When the neutral C interstitial in OZr$_{3}$ (P6$_{3}$22) (24-atom supercell) is calculated with DFT-PBE, the max. displacement of host atoms is 0.048 Å.

We ran DFT-PBE on a neutral H interstitial in NaCo5O3F5 (Cm) (28-atom cell) (remark: not the ground state) and found that its max. displacement of host atoms is 0.265 Å.

When neutral interstitial H in ordered Cs$_{0.25}$Rb$_{0.75}$H (Pm$\bar{3}$m) (32-atom supercell) is calculated with DFT-PBEsol, the max. displacement of host atoms is 0.426 Å.

When neutral interstitial O in stishovite (O$_{2}$Si) (biaxially strained by -3.6% in the (001) plane, cell of 24 atoms) is calculated with DFT-PBE, the max. displacement of host atoms is 0.679 Å.